Calculated properties

Formula	Case	Theory	Remark	Zn 2p3/2 chemical shift referenced to the substrate's own Zn 2p3/2 line [eV]
hydroxylated (0001) slab of wurtzite ZnO (bridging OH: 5.6 nm⁻²)	surface Zn atom (bonded to 3 O, and to S of the adsorbate; 1.3 Å below the adsorbate-free surface's top heavy atom) beside intact adsorbed EtSH, adsorbed at a surface density of 0.92 × 10¹⁴ per cm²	PBEsol ΔSCF on r2SCAN+rVV10 geometries	its lab check passed, but had no case like this; the slab has an unscreened polarization field; the slab's own field lowers the top's lines by roughly 0.2 eV against the substrate's; at best metastable, as a reacted form is lower; a bond of the surface opens	0.37